Simulation summary

hexagonal WMoC₂ (space group P-6m2), ion: C, by: vacancy; the learned potential PET-MAD (on structures that it relaxed and DFT didn't); migration barrier for C by vacancies, by a learned potential 2.68 eV; migration barrier for C by vacancies in all three directions, by a learned potential 4.51 eV